Computed values

BaMgTe$_{2}$O$_{7}$ (Ama2), for T = 300 K | r²SCAN | v$_{median}$ of heat carriers along the axis of largest κ: 2.3 km/s | τ$_{median}$ of heat carriers along the axis of largest κ: 7.0 ps
Ba$_{2}$Nb$_{2}$O$_{7}$ (Cmc2$_{1}$), for T = 300 K | r²SCAN | v$_{median}$ of heat carriers along the axis of largest κ: 2.3 km/s | τ$_{median}$ of heat carriers along the axis of largest κ: 1.4 ps
Ni3O4 (Cmmm), at 600 K | r2SCAN+U | median heat-carrier speed in the least thermally conductive direction: 2.8 km/s | median τ of heat-carrying phonons along the direction of lowest κ: 8.5 ps
Ti(AsO$_{4}$)F (C2/c), for T = 600 K | r²SCAN | v$_{median}$ of heat carriers along the axis of largest κ: 2.8 km/s | τ$_{median}$ of heat carriers along the axis of largest κ: 1.9 ps